Calculated properties

Task: estimate the r2SCAN result for an interstitial K in fluorinated silica glass (SiOF) containing 7% F (charge +1, mean over cells) (remark: the glass is a bond-switching model).
Answer: Bader charge of potassium (K) at the beginning of the diffusion hop 0.93 e, M_tot (initial state of migration) 0 μB, nearest-neighbor distance of K in the initial state of migration 2.69 Å and strain energy of the glass in the initial state of migration 0.23 eV